Calculated properties

With HSE06 + SOC, we obtain for p-type transport in Na5CuO2S (#123) an absolute Seebeck coefficient S(T = 300 K) at doping level N = 1e+18 cm⁻³ of 642 uV/K, an absolute Seebeck coefficient S(T = 300 K) at doping level N = 1e+19 cm⁻³ of 446 uV/K, an absolute Seebeck coefficient S(T = 300 K) at doping level N = 1e+20 cm⁻³ of 264 uV/K and an absolute Seebeck coefficient S(T = 300 K) at doping level N = 1e+21 cm⁻³ of 120 uV/K.